DFT results

Compound  Case  Method  Remark  Reaction energy E_rxn, non-interacting separate adsorbates [eV]
the reaction SiI3OCH3* → CH3O* + SiI3* on Si-terminated ZrSi2(021) (axes c < a < b)  -  r2SCAN+rVV10//rev-vdW-DF2  not checked against measurements  -1.54
SiH2Cl2(ads) → SiH2Cl(ads) + Cl(ads) on C54 TiSi2(111) (Si termination, C6H6 precoverage 1.7 nm⁻²)  A = 1.82 nm²  rev-vdW-DF2  not checked against measurements; it may split as it lands  -0.35